First-principles data

With DD-r2SCANH with spin-orbit coupling, we obtain for BiCd2O2(AsO4) [No. 36] a computed band gap of 4.65 eV. Calculations on YCu3AgBe [No. 160] with DFT-r2SCAN yield a computed band gap of 0.00 eV. Calculations on KTbTe2 [No. 166] with DFT-HSE06 (remark: 4f levels left out) yield a computed band gap of 1.96 eV. Calculations on CsLaCdSe3 [No. 63] with DFT-HSE06 yield a computed band gap of 3.04 eV.